| compound | symmetry | case | method | result |
|---|---|---|---|---|
| C1 Cd1 N2 | R-3m | +1.5% shear deformation between [0001] and [11-20] | PET-OMat-S (machine-learned potential) | strain energy 0.189 meV per atom; shearing stress (τ) 0.272 GPa |
| As1 B1 Si2 | I-42d | (001) in-plane biaxial strain of +1.5% | SOGGA | strain energy 4.523 meV per atom; ⟨σ∥⟩ (tension positive) 3.026 GPa |
| C1 Ge1 | R-3m | +3% equibiaxial strain in (10-10), other strain components zero | r²SCAN | strain energy 27.94 meV per atom; ⟨σ∥⟩ (tension positive) 11.39 GPa |
| ordered Ga0.5Al0.5As0.5Sb0.5 | R3m | -3% equibiaxial strain in (0001), other strain components zero | PET-OMat-S (machine-learned potential) | strain energy 20.63 meV per atom; ⟨σ∥⟩ (tension positive) -4.312 GPa |
| H1 S1 Y1 | P-6m2 | (11-20) in-plane biaxial strain of -0.8% | r²SCAN | strain energy 1.493 meV per atom; ⟨σ∥⟩ (tension positive) -1.856 GPa |
| PtSSe | C2/m | +2.4% biaxial strain in the (100) plane | r2SCAN+D3(BJ) | strain energy 14.70 meV per atom; ⟨σ∥⟩ (tension positive) 4.539 GPa |
| Al1 B1 N2 | Pmc2_1 | (100) in-plane biaxial strain of -3.6% | PET-OMat-S (machine-learned potential) | strain energy 43.48 meV per atom; ⟨σ∥⟩ (tension positive) -24.28 GPa |
| cinnabar CdTe | - | (10-10) in-plane biaxial strain of +2.4% | LDA | strain energy 7.860 meV per atom; ⟨σ∥⟩ (tension positive) 1.712 GPa |